The metal with the most spin at an O vacancy holding one H (charge 0; with one electron trapped on metals) in amorphous Ga-Zn oxide (Ga:Zn = 1:1) was studied in DFT (r2SCAN) (remark: not checked against measurements; a learned potential made the glass; this method's Ga and In couplings were 30 to 70% too small in two measured radicals; the isotropic part lacks core polarization; such forms are almost never the stable ones; some sites may ionize in a larger cell), where its mean isotropic ⁶⁹Ga HFC over 24 sites where that is Ga equals 2290 MHz, its minimum isotropic ⁶⁹Ga HFC over 24 sites where that is Ga equals 636 MHz, its maximum Fermi contact coupling A_iso of ⁶⁹Ga over the 24 sites where that is Ga equals 4256 MHz and its 1σ scatter of the ⁶⁹Ga Fermi contact term A_iso across 24 sites where that is Ga equals 934 MHz. Within LAK on r2SCAN geometries, a Ga atom (neighbours O at 1.86, 1.87, 1.92 and 1.93 Å; H at 1.74 Å; nearest metal Ga at 2.89 Å; 1.74 Å from the defect) at an O vacancy holding one H (charge 0; as H on metal; the missing O was bonded to 2 Ga and 2 Zn; nearest metals Zn at 1.8 Å, Ga at 1.9 Å, Ga at 2.0 Å, Zn at 2.2 Å and Ga at 3.3 Å) in gallium zinc oxide (amorphous, 5 Ga per 1 Zn) (remark: not checked against measurements; a learned potential made the glass; it may ionize in a larger cell; the isotropic part lacks core polarization; this form is never the stable one in HSE06) is found to have a Fermi contact term of the ⁶⁹Ga nucleus of 211 MHz, a gallium-69 principal hyperfine value of least magnitude of 199 MHz, an intermediate-magnitude principal value of the ⁶⁹Ga hyperfine tensor of 200 MHz and a principal ⁶⁹Ga HFCC (largest in magnitude) of 235 MHz.